First-principles data

* amorphous In-Zn oxide (In:Zn = 5:1): r2SCAN (remark: a learned potential made the glass) share of Zn atoms with coordination number 4 70 %, share of Zn atoms with coordination number 5 30 %
* non-crystalline In-Al-Zn oxide with In, Al and Zn in a 3:1:2 molar ratio: r2SCAN (remark: a learned potential made the glass; not checked against measurements) share of Zn atoms with coordination number 4 82 %, share of Zn atoms with coordination number 5 18 %